| formula | symmetry | method | shortest Ga–Ga distance [Å] | In–Ga nearest-neighbor distance [Å] | Ca–Ga nearest-neighbor distance [Å] |
|---|---|---|---|---|---|
| Ca2InGa2 | Cmmm | DFT (r2SCAN) | 2.53 | 3.08 | 3.13 |